Calculations on elemental barium [I4/mmm] with PET-MAD-S 1.6 (machine-learned potential) yield an energy relative to the bcc structure of -1.05 meV/atom.